DFT results

Calculations on antipolar orthorhombic (Pbca) ZrO2 with Ge on 6.25% of the cation sites and Sn on 6.25% of the cation sites (stress-free, one quasi-random Zr28Ge2Sn2O64 cell) with LDA (remark: not checked against measurements) yield an energy difference from the polar Pca2_1 phase, E − E(Pca2_1) of 12.0 meV per formula unit. Calculations on one rhenium atom on an unsupported hexagonal BN monolayer with a 21.8° tilt boundary of five- and seven-membered rings, with N-N bonds with HSE06+rVV10 on r2SCAN+rVV10 geometries (remark: the same calculation in r2SCAN+rVV10 missed its lab check; the saddle is unconfirmed) yield a penetration transition-state energy vs. free atom of 1.27 eV and an energy of the penetration transition state referenced to the adatom on the pristine sheet of 1.48 eV. With r2SCAN on r2SCAN+rVV10 geometries, we obtain for a surface Ta atom (bonded to H and 10 Ta, and to C of the adsorbate; 0.1 Å above the adsorbate-free surface's top heavy atom; one of 4 alike) beside reacted Pt(MeCp)Me3 (split into C8H13Pt (on Ta) and CH3 (on Ta)) on pristine tantalum (110) substrate (at a coverage of 0.81/nm²) (remark: other products may be lower) a ground-state q$_{Bader}$(Ta) of 0.16 e, an atoms-in-molecules (AIM) charge on Ta with the core vacancy present and its charge counted of -0.57 e and a spread of the Ta 4f7/2 initial-state shifts across like atoms (highest minus lowest) of 0.09 eV. Calculations on the first transition state in the aqueous cleavage of the Si-Ge bond of SiH2-Ge on an edge of a ten-atom cage cut from silicon and capped with H, as on a (100) face, with Si elsewhere (a cluster model of SiGe) by HF2⁻ (3 further explicit waters, etchant at 1 mol/L, associative path; at this point: Si-F forms) with ωB97M-V/SMD//B3LYP-D4 yield a Si-Ge WBO (bond to leaving group) of 0.85, an intrinsic atomic orbital (IAO) charge on the Si center of 0.45 e, an IAO charge on the leaving Ge of -0.18 e and a Wiberg bond order of the Si–F bond being formed of 0.16.